First-principles data

## Zr4Sb2AsP (P-3m1), neutral Sb vacancy, 32-atom cell
r²SCAN results
average DOS within approximately ±0.4 eV of the Fermi level: 0.393 states/eV per atom

## IrCo6Ni (P-6m2, No. 187), neutral O interstitial, 24-atom host supercell
r²SCAN results
average DOS within approximately ±0.4 eV of the Fermi level: 0.734 states/eV per atom
electron spin polarization in an energy window around E_F: -53.54 %
total spin moment per cell: 37.2 μB
largest atomic spin magnetic moment: 1.972 μB

## Sc5GeSe5 (C2/m, No. 12)
TM results
average DOS within approximately ±0.4 eV of the Fermi level: 0.244 states/eV per atom

## Nb3W (R-3m, No. 166)
HSE03 results
average DOS within approximately ±0.4 eV of the Fermi level: 1.001 states/eV per atom

## ordered Ta0.6Nb0.4C (Immm, No. 71)
r²SCAN results
average DOS within approximately ±0.4 eV of the Fermi level: 0.330 states/eV per atom

## La2Pt3Zn2 (P21/m), neutral La vacancy (12-fold site), 28-atom cell
AM05 results
average DOS within approximately ±0.4 eV of the Fermi level: 0.443 states/eV per atom

## GaAlO2 (R-3m)
GGA-PBEsol results
average DOS within approximately ±0.4 eV of the Fermi level: 0.050 states/eV per atom

## MoCoGa (I4mm, No. 107)
optPBE-vdW results
average DOS within approximately ±0.4 eV of the Fermi level: 0.695 states/eV per atom
electron spin polarization in an energy window around E_F: 5.34 %
largest atomic spin magnetic moment: 0.223 μB

## Y6In2C (Fm-3m, No. 225)
GGA-PBEsol results
average DOS within approximately ±0.4 eV of the Fermi level: 0.656 states/eV per atom

## MgZnScAs2 (P3m1, No. 156)
HSE results
average DOS within approximately ±0.4 eV of the Fermi level: 0.358 states/eV per atom

## Sr2CaLaIr (P4/mmm), Au substituting for Ir, 1 in 6
HSE results
average DOS within approximately ±0.4 eV of the Fermi level: 0.679 states/eV per atom

## Ni5GaSe8 (I-4m2, No. 119), P atom occupying a Se lattice site (next to 1 Ga and 3 Ni), 1 of 16 replaced
AM05 results
average DOS within approximately ±0.4 eV of the Fermi level: 0.629 states/eV per atom